{"formula": "cubic InNiSb", "sg": "F4̄3m", "case": "neutral Sb antisite on the Ni site (Sb_Ni), 24-atom supercell", "xc": "PBEsol+DMFT", "largest lasting moment of a d shell in the paramagnet [μB]": 0.038, "largest instantaneous moment of a d shell [μB]": 0.936}
{"formula": "RhCo₂Pt", "case": "(100) thin film, about 7 Å thick, with aluminum in place of the outermost cobalt", "xc": "PBEsol+DMFT", "largest lasting moment of a d shell in the paramagnet [μB]": 1.100, "largest instantaneous moment of a d shell [μB]": 1.712, "mass enhancement of the quasiparticles": 2.172}
{"formula": "tetragonal RuAl₂", "sg": "I4/mmm", "case": "Hg on the Al site (Hg_Al), x_Hg = 25%", "xc": "PBEsol+DMFT", "largest lasting moment of a d shell in the paramagnet [μB]": 0.040, "largest instantaneous moment of a d shell [μB]": 1.374}
{"formula": "tetragonal Cs₂VF₄", "sg": "I4/mmm", "case": "S on the F site (S_F) (next to 1 V), 1 in every 20 substituted", "xc": "PBEsol+DMFT", "remark": "not the ground state", "largest lasting moment of a d shell in the paramagnet [μB]": 2.961, "largest instantaneous moment of a d shell [μB]": 2.999}
{"formula": "trigonal TaNb₃Co₈", "sg": "P3m1", "case": "neutral Co monovacancy (V_Co) (site 1 of 4), 36-atom supercell", "xc": "PBEsol+DMFT", "largest lasting moment of a d shell in the paramagnet [μB]": 0.413, "largest instantaneous moment of a d shell [μB]": 1.771}
{"formula": "monoclinic FePdMnNi", "sg": "C2/m", "xc": "PBEsol+DMFT", "largest lasting moment of a d shell in the paramagnet [μB]": 2.781, "largest instantaneous moment of a d shell [μB]": 3.190}
{"formula": "trigonal Ta₂NiS₄", "sg": "P3̄m1", "case": "nanosheet, 1-layer slab", "xc": "PBEsol+DMFT", "largest lasting moment of a d shell in the paramagnet [μB]": 0.451, "largest instantaneous moment of a d shell [μB]": 1.042, "mass enhancement of the quasiparticles": 1.807}
{"formula": "monoclinic LiSc₂RuO₆", "sg": "P2₁/c", "xc": "PBEsol+DMFT", "remark": "not the ground state", "largest lasting moment of a d shell in the paramagnet [μB]": 2.342, "largest instantaneous moment of a d shell [μB]": 2.659}